At the r2SCAN+rVV10 level, a Mg interstitial defect in In8As7P (F-43m, #216) shows a binding energy of an extra magnesium atom to the host lattice of -1.53 eV, an insertion voltage for a single Mg atom of -0.77 V, a volume change on inserting one Mg atom of 32.5 Å³ and a change in total cell magnetisation on addition of one magnesium atom of 0.00 μB.